DFT results

AlMgSr (C2/m) by DFT (r2SCAN) -> quadrupole coupling size (Mg) 1.87 MHz, highest NQR line (Mg) 0.541 MHz, field gradient Vzz (Al) 0.95 ×10²¹ V/m², field gradient's asymmetry (Al) 0.39, quadrupole coupling size (Al) 3.37 MHz, highest NQR line (Al) 0.983 MHz
EuRbPSe4 (P2_1/m) by r2SCAN+rVV10 -> quadrupole coupling size (Eu) 160 MHz, highest NQR line (Eu) 45.4 MHz, field gradient Vzz (P) 0.57 ×10²¹ V/m², field gradient's asymmetry (P) 0.52
CsKSnTe2Se (P-1) by r2SCAN+rVV10 -> quadrupole coupling size (K) 0.574 MHz, highest NQR line (K) 0.330 MHz, field gradient Vzz (Sn) 11.9 ×10²¹ V/m², field gradient's asymmetry (Sn) 0.81, field gradient Vzz (Se) 37.3 ×10²¹ V/m², field gradient's asymmetry (Se) 0.08
CrN (I4/m) by DFT (r2SCAN) -> quadrupole coupling size (N) 0.499 MHz, highest NQR line (N) 0.469 MHz
NbNiSb (Pnma) by DFT (r2SCAN) -> quadrupole coupling size (Ni) 5.70 MHz, highest NQR line (Ni) 2.98 MHz, field gradient Vzz (Sb) 6.76 ×10²¹ V/m², field gradient's asymmetry (Sb) 0.01, quadrupole coupling size (Sb) 88.7 MHz, highest NQR line (Sb) 26.6 MHz
Sn4GaPt3La2 (P-4m2) by DFT (r2SCAN) -> quadrupole coupling size (Ga) 35.8 MHz, highest NQR line (Ga) 17.9 MHz
C12H8N2O4Zn (Fdd2) by r2SCAN+rVV10 -> quadrupole coupling size (Zn) 13.5 MHz, highest NQR line (Zn) 3.68 MHz
PdNiMg2Ge2 (Ibam) by DFT (r2SCAN) -> quadrupole coupling size (Ni) 3.91 MHz, highest NQR line (Ni) 2.03 MHz, field gradient Vzz (Pd) 2.75 ×10²¹ V/m², field gradient's asymmetry (Pd) 0.49, quadrupole coupling size (Pd) 44.0 MHz, highest NQR line (Pd) 12.6 MHz
LiBa2AsO (P21/m) by r2SCAN+rVV10 -> quadrupole coupling size (As) 26.7 MHz, highest NQR line (As) 14.8 MHz, field gradient Vzz (O) -2.04 ×10²¹ V/m², field gradient's asymmetry (O) 0.30, quadrupole coupling size (O) 1.26 MHz, highest NQR line (O) 0.373 MHz
Sc8CoPd2 (C2/m) by DFT (r2SCAN) -> quadrupole coupling size (Pd) 124 MHz, highest NQR line (Pd) 35.7 MHz
MnSO3·3H2O (P2_1/c) by r2SCAN+U+rVV10 -> quadrupole coupling size (S) 34.9 MHz, highest NQR line (S) 17.5 MHz
Sr6SbAs2I3 (C2/m) by r2SCAN+rVV10 -> quadrupole coupling size (As) 28.4 MHz, highest NQR line (As) 14.2 MHz
CoNiY2O6 (R-3) by r2SCAN+U -> quadrupole coupling size (O) 5.65 MHz, highest NQR line (O) 1.67 MHz
VTiCAs (P6_3mc) by DFT (r2SCAN) -> quadrupole coupling size (V) 1.07 MHz, highest NQR line (V) 0.230 MHz, field gradient Vzz (C) 0.18 ×10²¹ V/m², field gradient's asymmetry (C) 0.00, field gradient Vzz (As) -10.3 ×10²¹ V/m², field gradient's asymmetry (As) 0.00
InLaO3 (P2_1/m) by DFT (r2SCAN) -> quadrupole coupling size (In) 285 MHz, highest NQR line (In) 46.1 MHz
NiIr2Zn (C2/m) by DFT (r2SCAN) -> quadrupole coupling size (Zn) 16.7 MHz, highest NQR line (Zn) 4.93 MHz
CaSrOTe (P4/nmm) by DFT (r2SCAN) -> quadrupole coupling size (Ca) 5.76 MHz, highest NQR line (Ca) 1.23 MHz, field gradient Vzz (O) -1.80 ×10²¹ V/m², field gradient's asymmetry (O) 0.00, quadrupole coupling size (O) 1.11 MHz, highest NQR line (O) 0.334 MHz
InAuZr2 (P4/mmm) by DFT (r2SCAN) -> quadrupole coupling size (In) 266 MHz, highest NQR line (In) 44.4 MHz
Bi2HfSr (R-3m) by r2SCAN+rVV10 -> quadrupole coupling size (Hf) 503 MHz, highest NQR line (Hf) 108 MHz, field gradient Vzz (Bi) -7.40 ×10²¹ V/m², field gradient's asymmetry (Bi) 0.00, quadrupole coupling size (Bi) 75.5 MHz, highest NQR line (Bi) 12.6 MHz
AgNa2KO2 (Pnnm) by DFT (r2SCAN) -> quadrupole coupling size (Na) 7.24 MHz, highest NQR line (Na) 3.62 MHz, field gradient Vzz (Ag) -25.9 ×10²¹ V/m², field gradient's asymmetry (Ag) 0.07, field gradient Vzz (O) 8.48 ×10²¹ V/m², field gradient's asymmetry (O) 0.21
AlTaZr2 (P4/mmm) by DFT (r2SCAN) -> quadrupole coupling size (Ta) 1197 MHz, highest NQR line (Ta) 257 MHz, field gradient Vzz (Al) -0.94 ×10²¹ V/m², field gradient's asymmetry (Al) 0.00, quadrupole coupling size (Al) 3.33 MHz, highest NQR line (Al) 0.999 MHz
AlCoCuO4 (P4_1) by r2SCAN+U -> quadrupole coupling size (Co) 9.73 MHz, highest NQR line (Co) 1.88 MHz, field gradient Vzz (Al) -0.96 ×10²¹ V/m², field gradient's asymmetry (Al) 0.48, quadrupole coupling size (Al) 3.40 MHz, highest NQR line (Al) 0.979 MHz
Fe4CoNi (C2/m) by DFT (r2SCAN) -> quadrupole coupling size (Ni) 7.16 MHz, highest NQR line (Ni) 3.62 MHz
ZrV2Ga4 (I4/mmm) by DFT (r2SCAN) -> quadrupole coupling size (V) 5.24 MHz, highest NQR line (V) 1.12 MHz, field gradient Vzz (Ga) -5.65 ×10²¹ V/m², field gradient's asymmetry (Ga) 0.38, quadrupole coupling size (Ga) 23.4 MHz, highest NQR line (Ga) 12.0 MHz